Cl|Si2Ge2Si2|NC at +1.5% strain with 16×10¹² holes per cm² by VASP (PBE, rigid bands) -> electric-field-induced band gap shift -117 meV, gate voltage -1.95 V, capacitance-equivalent thickness (CET) 1.71 nm
H|Si4|H at +1.5% strain with 12×10¹² electrons per cm² by VASP (PBE, rigid bands) -> electric-field-induced band gap shift -29 meV, gate voltage 1.70 V, capacitance-equivalent thickness (CET) 1.80 nm
CH3|Si6|H at −3% strain with 11×10¹² electrons per cm² by r²SCAN -> electric-field-induced band gap shift -63 meV, gate voltage 2.66 V, capacitance-equivalent thickness (CET) 1.77 nm
Cl/Si3Ge1Si1/NC slab (ε = +1%, ps = 2.45×10¹³ cm⁻²) by Quantum ESPRESSO (PBE, charged gate) -> electric-field-induced band gap shift -136 meV
H|Si2Ge1|CH3 at +0.5% strain with 5×10¹² holes per cm² by VASP (PBE, rigid bands) -> electric-field-induced band gap shift -100 meV, capacitance-equivalent thickness (CET) 1.86 nm
H/Ge1Si1Ge1/H with 0.5% tensile strain and electron doping of 1.5×10¹³ cm⁻² by Quantum ESPRESSO (PBE, charged gate) -> electric-field-induced band gap shift -22 meV, gate voltage 2.07 V, capacitance-equivalent thickness (CET) 1.71 nm
CN|Si1Ge1Si1|H with 20×10¹² holes per cm² by our DFT code (LDA, charged gate) -> electric-field-induced band gap shift -8 meV
CN/Si3/Br under 2% tensile strain at an electron density of 2×10¹³ cm⁻² by VASP (PBE, rigid bands) -> electric-field-induced band gap shift -54 meV
Br|Si3|H at +2.3% strain with 16.5×10¹² holes per cm² by VASP (PBE, rigid bands) -> electric-field-induced band gap shift 37 meV
CH3|Si1Ge2Si1|NC at −2% strain with 19×10¹² electrons per cm² by our DFT code (LDA, charged gate) -> electric-field-induced band gap shift -70 meV, gate voltage 3.15 V, capacitance-equivalent thickness (CET) 1.56 nm
H|Si1Ge1|H at −1% strain with 6×10¹² holes per cm² by our DFT code (LDA, rigid bands) -> electric-field-induced band gap shift -56 meV, gate voltage -0.572 V, capacitance-equivalent thickness (CET) 1.77 nm
F|Si3Ge2|H with 6×10¹² electrons per cm² by r²SCAN -> electric-field-induced band gap shift -175 meV
Br/H-terminated Si3 slab at a strain of +3% and a 2D hole density of 24×10¹² cm⁻² by our DFT code (LDA, charged gate) -> electric-field-induced band gap shift 35 meV, capacitance-equivalent thickness (CET) 1.36 nm
H|Ge3|Cl at −1.5% strain with 8×10¹² holes per cm² by our DFT code (LDA, rigid bands) -> electric-field-induced band gap shift -45 meV
H|Si2|H at +0.7% strain with 18.5×10¹² electrons per cm² by our DFT code (LDA, charged gate) -> electric-field-induced band gap shift -5 meV, gate voltage 2.13 V, capacitance-equivalent thickness (CET) 1.64 nm
Br|Si4|Br at −1% strain with 22×10¹² holes per cm² by VASP (PBE, rigid bands) -> electric-field-induced band gap shift -53 meV, gate voltage -2.13 V, capacitance-equivalent thickness (CET) 1.50 nm